Computed values

We ran HSE06 on r²SCAN geometries on a Ga atom (bonded to 4 O; 3.48 Å from the defect) at interstitial H (charge -1; as a hydroxyl; nearest metals Ga at 2.6 Å, Ga at 2.6 Å, Zn at 3.1 Å, Zn at 3.1 Å and Zn at 3.2 Å) in amorphous InGaZnO4 (cooled at 3 K/ps) (remark: such values missed their lab check; a learned potential made the glass; metals trap two of the electrons, and in HSE06 such forms are almost never as stable as charge +1; includes a lasting rearrangement of the glass) and found that its ⁷¹Ga quadrupolar coupling constant C_Q is 18.5 MHz.
When a Ga atom (bonded to 5 O; 3.92 Å from the defect) at an O vacancy holding one H (charge +1; as H on metal; the missing O was bonded to 3 Ga; nearest metals Ga at 1.9 Å, Ga at 2.2 Å, Ga at 2.3 Å, Ga at 3.3 Å and Ga at 3.7 Å) in amorphous Ga2O3 (a-Ga2O3) is calculated with LAK on r²SCAN geometries (remark: such values missed their lab check; a learned potential made the glass), the ⁷¹Ga quadrupolar coupling constant C_Q is -28.0 MHz.
We ran LAK on r²SCAN geometries on a Ga atom (bonded to 4 O; 3.87 Å from the defect) at an O vacancy (charge +2; the missing O was bonded to 1 In, 1 Ga and 1 Zn; nearest metals In at 2.2 Å, Ga at 2.5 Å, Zn at 2.7 Å, Zn at 3.0 Å and Ga at 3.8 Å) in amorphous In-Ga-Zn-O (In:Ga:Zn = 1:3:2) (remark: such values missed their lab check; a learned potential made the glass; includes a lasting rearrangement of the glass) and found that its ⁷¹Ga quadrupolar coupling constant C_Q is -18.2 MHz.